DFT results

crystal & case & method & remark & log10 of the rate constant of desorption of the gaseous product in s⁻¹ (250 °C) & log10 of the reaction probability per collision (250 °C) \\
\hline
amorphous SiO2 with 4.1 OH per nm² & reaction O-H* + RuCpEt(CO)2 → O-RuEt(CO)2* + CpH (RuCpEt(CO)2 = dicarbonyl(cyclopentadienyl)(ethyl)ruthenium) at a full inhibitor layer of (dimethylamino)trimethylsilane (bound by SiMe3(NMe2) + H* → SiC3H9* + C2H7N; 2.8 per nm²), less one molecule per cell,, 1.45 nm² cell, gas at 10 Pa & transition-state theory on r2SCAN+rVV10 & not checked against measurements; one patch of a glass that a learned potential made; the slab has a lower form; with estimated vibrations & 7.9 & -16.3 \\